{"formula": "CsCl-type CsAu", "sg": "Pm-3m", "case": "at 4 GPa", "xc": "GLLB-SC", "calculated smallest direct gap [eV]": 2.591}
{"formula": "TiPtS₂Se₂", "case": "nanosheet", "xc": "WC", "calculated smallest direct gap [eV]": 0.748}
{"formula": "Ga3AlSb4", "sg": "Pmm2", "case": "+1.5% uniaxial strain along [010], other dimensions held", "xc": "PBEsol", "calculated smallest direct gap [eV]": 0.178}
{"formula": "Na₄SnO₄ (sodium tin oxide)", "sg": "#2", "xc": "PBE0@PBE", "calculated smallest direct gap [eV]": 4.386}
{"formula": "Cs₂BiSbTe₄", "sg": "#12", "xc": "PBE0", "calculated smallest direct gap [eV]": 2.456}
{"formula": "ZnCdCu4Si2Se8", "sg": "Pm", "xc": "mBJ", "calculated smallest direct gap [eV]": 1.222}
{"formula": "Ge₃Si₃N₈", "sg": "#146", "case": "-1.2% uniaxial deformation along [0001]", "xc": "HSE06@PBE", "calculated smallest direct gap [eV]": 4.714}
{"formula": "Ga₄TeSe₂S", "sg": "#156", "case": "under biaxial strain of +3% in the (0001) plane, other dimensions fixed", "xc": "HSE06", "calculated smallest direct gap [eV]": 0.957}